At the r²SCAN level, SrNb2O6 in C2/m shows a bandgap pressure coefficient αP of -1.4 meV/GPa, a calculated change in band gap per unit volumetric strain of 0.13 eV, a calculated direct band gap deformation potential ∂Eg,dir/∂ln V of 0.13 eV and a bulk modulus (K) of 92.9 GPa. According to r²SCAN, Ag1 O5 Se1 V1 in Pbcm has a bandgap pressure coefficient αP of -90.4 meV/GPa, a calculated change in band gap per unit volumetric strain of 3.88 eV, a calculated direct band gap deformation potential ∂Eg,dir/∂ln V of 3.89 eV and a bulk modulus (K) of 42.9 GPa. At the r2SCAN+U level, Cs2 F6 K1 Ti1 in Immm shows a bandgap pressure coefficient αP of -8.6 meV/GPa, a calculated change in band gap per unit volumetric strain of 0.34 eV, a calculated direct band gap deformation potential ∂Eg,dir/∂ln V of 0.34 eV, a relative change in magnetic moment per unit volumetric strain, (dM/M)/(dV/V) of 0.02 and a bulk modulus (K) of 39.1 GPa. At the r²SCAN level, Fe1 Li6 N4 in P4₂/nmc shows a bandgap pressure coefficient αP of 1.9 meV/GPa, a calculated change in band gap per unit volumetric strain of -0.18 eV, a calculated direct band gap deformation potential ∂Eg,dir/∂ln V of -0.20 eV, a relative change in magnetic moment per unit volumetric strain, (dM/M)/(dV/V) of 0.18 and a bulk modulus (K) of 90.6 GPa. At the r2SCAN+U level, Sr6MnIn(BO3)6 in P-1 shows a bandgap pressure coefficient αP of 2.0 meV/GPa, a calculated change in band gap per unit volumetric strain of -0.18 eV, a calculated direct band gap deformation potential ∂Eg,dir/∂ln V of -0.18 eV, a relative change in magnetic moment per unit volumetric strain, (dM/M)/(dV/V) of 0.15 and a bulk modulus (K) of 91.7 GPa. According to r2SCAN+rVV10, P1 Sb1 Sn1 Zn1 in I2₁2₁2₁ has a bandgap pressure coefficient αP of 45.0 meV/GPa, a calculated change in band gap per unit volumetric strain of -2.73 eV, a calculated direct band gap deformation potential ∂Eg,dir/∂ln V of -2.73 eV and a bulk modulus (K) of 60.6 GPa. At the r2SCAN+U level, B1 Ni1 O4 Sc1 in Pmc2₁ shows a bandgap pressure coefficient αP of -6.4 meV/GPa, a calculated change in band gap per unit volumetric strain of 1.04 eV, a calculated direct band gap deformation potential ∂Eg,dir/∂ln V of 1.03 eV, a relative change in magnetic moment per unit volumetric strain, (dM/M)/(dV/V) of 0.02 and a bulk modulus (K) of 161 GPa. At the r2SCAN+rVV10 level, cadmium diarsenide (CdAs₂) in P4₁2₁2 shows a bandgap pressure coefficient αP of 53.9 meV/GPa, a calculated change in band gap per unit volumetric strain of -2.84 eV, a calculated direct band gap deformation potential ∂Eg,dir/∂ln V of -2.75 eV and a bulk modulus (K) of 52.7 GPa. At the r²SCAN level, yttrium oxide fluoride (YOF) in Pnma shows a bandgap pressure coefficient αP of 21.1 meV/GPa, a calculated change in band gap per unit volumetric strain of -3.17 eV and a bulk modulus (K) of 151 GPa. According to r²SCAN, Bi1 Mg1 O6 Ru1 in P3̄1c has a bandgap pressure coefficient αP of -7.9 meV/GPa, a calculated change in band gap per unit volumetric strain of 0.88 eV, a calculated direct band gap deformation potential ∂Eg,dir/∂ln V of 1.33 eV, a relative change in magnetic moment per unit volumetric strain, (dM/M)/(dV/V) of 0.25 and a bulk modulus (K) of 111 GPa. According to r²SCAN, Bi2 K3 O12 P3 in C2/c has a bandgap pressure coefficient αP of 55.0 meV/GPa, a calculated change in band gap per unit volumetric strain of -2.90 eV, a calculated direct band gap deformation potential ∂Eg,dir/∂ln V of -2.99 eV and a bulk modulus (K) of 52.8 GPa. At the r²SCAN level, B4 H16 Li1 Sc1 in Ccc2 shows a bandgap pressure coefficient αP of -132 meV/GPa, a calculated change in band gap per unit volumetric strain of 1.45 eV, a calculated direct band gap deformation potential ∂Eg,dir/∂ln V of 1.43 eV and a bulk modulus (K) of 11.0 GPa. According to r²SCAN, BaBPO5 in P3221 has a bandgap pressure coefficient αP of 62.5 meV/GPa, a calculated change in band gap per unit volumetric strain of -5.51 eV, a calculated direct band gap deformation potential ∂Eg,dir/∂ln V of -5.51 eV and a bulk modulus (K) of 88.0 GPa. At the r²SCAN level, Er1 Na1 Se2 in R3̄m (remark: 4f levels left out) shows a bandgap pressure coefficient αP of -54.2 meV/GPa, a calculated change in band gap per unit volumetric strain of 2.31 eV, a calculated direct band gap deformation potential ∂Eg,dir/∂ln V of 1.36 eV and a bulk modulus (K) of 42.7 GPa. According to r2SCAN+rVV10, CaMo2O5(SeO3)2 in P-1 has a bandgap pressure coefficient αP of -88.3 meV/GPa, a calculated change in band gap per unit volumetric strain of 3.03 eV, a calculated direct band gap deformation potential ∂Eg,dir/∂ln V of 2.86 eV and a bulk modulus (K) of 34.3 GPa. At the r2SCAN+rVV10 level, Cl2 O1 Ru1 in Immm shows a bandgap pressure coefficient αP of -24.7 meV/GPa, a calculated change in band gap per unit volumetric strain of 0.71 eV, a calculated direct band gap deformation potential ∂Eg,dir/∂ln V of 0.48 eV, a relative change in magnetic moment per unit volumetric strain, (dM/M)/(dV/V) of 0.21 and a bulk modulus (K) of 28.9 GPa.